## hydroxylated monoclinic ZrO<sub>2</sub> (-111) surface with terminal OH, bridging OH and H<sub>2</sub>O at 2.3, 2.3 and 2.3 nm⁻², etch step *Zr + *OH + HF(g) + NH3(g) → *Zr-F + H2O(g) + NH3(g) (HF turning OH into H2O, with NH3 as the proton's relay), 1.33 nm² cell
r²SCAN+rVV10 results
remark: the saddle covers only a later part of the step
calculated E<sub>g</sub> of the thin slab at the TS, surface states included: 4.46 eV

## In<sub>2</sub>O<sub>3</sub> in the amorphous state, O atom (bonded to 5 In; 2.58 Å from the defect) at an O vacancy holding two H (charge 0; as two H on metals; the missing O was bonded to 3 In; nearest metals In at 2.2 Å, In at 2.3 Å, In at 2.4 Å, In at 3.2 Å and In at 3.2 Å)
HSE06 on r²SCAN geometries results
remark: such values missed their lab check; a learned potential made the glass
¹⁷O quadrupolar coupling constant C_Q: 0.99 MHz

## a single Co adatom on Ta(110) with Pb in a quarter of its top layer
transition-state theory on RPBE with r²SCAN+rVV10's prefactor results
remark: not checked against measurements; the adatom is metastable, as it's lower once it enters or rearranges the surface; functionals disagree on its spin; the added element's arrangement is assumed
hop frequency per pathway in the easiest direction at 25 °C: 3e-11 s⁻¹
hop frequency per pathway in the easiest direction at 100 °C: 1.3e-06 s⁻¹
hop frequency per pathway in the easiest direction at 250 °C: 0.26 s⁻¹
hop frequency per pathway in the easiest direction at 400 °C: 230 s⁻¹

## amorphous Si3N4 with 4.3 F and 4.3 NH per nm², Al atom (bonded to 3 C, and to N of the surface) of intact adsorbed AlMe3, coverage 0.86 per nm²
PBEsol ΔSCF on r²SCAN+rVV10 geometries results
remark: not checked against measurements; one small patch, and a learned potential made the glass; the surface is metastable, as it has a lower form
XPS chemical shift of Al 2p3/2 with respect to Al bound to 3 C in gaseous trimethylaluminium: -2.64 eV

## AlOs in Pm-3m, Ar at a vacancy trap on the Al sublattice
RPBE on rescaled r²SCAN geometries results
remark: not checked against measurements; the small cell strains the interstitial, raising its energy; the lone vacancy reconstructs, with one Os atom moved from its own site to a site of Al
log10 of the vacancy-to-host-atom ratio at which half of the argon is trapped at 100 °C: -80.0
log10 of the vacancy-to-host-atom ratio at which half of the argon is trapped at 400 °C: -44.2
log10 of the vacancy-to-host-atom ratio at which half of the argon is trapped at 800 °C: -27.6

## bare wurtzite ZnO(10-10) surface, I atom (bonded to 2 Zn of the surface) of reacted SiH2I2 (split into H2ISi (on O and Zn) and I (on Zn)), coverage 0.75 per nm²
r²SCAN ΔSCF on r²SCAN+rVV10 geometries results
remark: its lab check passed, but had no case like this; other products may be lower
I 3d5/2 core-level binding energy (CLBE, from the surface's pre-adsorption vacuum level, aligned to one measured peak): 624.94 eV

## amorphous indium zinc oxide with an atomic In:Zn ratio of 1:5, Zn atom (bonded to 4 O; 2.17 Å from the defect) at an O vacancy holding two H (charge +2; as one H on metal and a hydroxyl; the missing O was bonded to 4 Zn; nearest metals Zn at 1.9 Å, Zn at 2.0 Å, Zn at 2.2 Å, Zn at 2.4 Å and Zn at 2.7 Å)
DFT-r2SCAN results
remark: not checked against measurements; a learned potential made the glass; without the cell's charged background, about 0.2 eV higher per unit of positive charge; with the core hole its sign may differ
Zn 1s binding energy shift without final-state effects, relative to the Zn average in the defect-free film: 0.03 eV
initial-state Zn 1s core-level binding energy shift relative to the same atom in the defect-free structure: -0.09 eV

## bare monoclinic HfO2(-111), N atom (bonded to 2 C and Si, and to Hf of the surface; one of 2 alike) of intact adsorbed SiH(NMe2)3, coverage 0.76 per nm²
r²SCAN ΔSCF on r²SCAN+rVV10 geometries results
remark: its lab check passed, but had no case like this
N 1s core-level binding energy (CLBE, from the surface's pre-adsorption vacuum level, aligned to one measured peak): 403.93 eV